First-principles data

Task: estimate the DFT (r2SCAN) result for an O atom (bonded to 1 In and 2 Zn; 2.14 Å from the defect) at interstitial H (charge +1; as a hydroxyl; nearest metals Zn at 2.5 Å, Ga at 2.5 Å, In at 2.6 Å, Zn at 2.6 Å and In at 2.9 Å) in InGaZnO4 in the amorphous state (remark: such values missed their lab check; a learned potential made the glass; includes a lasting rearrangement of the glass).
Answer: ¹⁷O quadrupole coupling C_Q (eQV_zz/h) 4.72 MHz and EFG asymmetry parameter η 0.07